First-principles data

* manganese solute at the Σ11[1-10](113) symmetrical tilt grain boundary in face-centered cubic rhodium, solute replacing Rh at 1.3 Å from the GB plane, coverage of 1 atom per 0.84 nm²: r²SCAN (remark: this method missed its lab check) segregation energy from a substitutional site in bulk Rh (negative if bound) -0.08 eV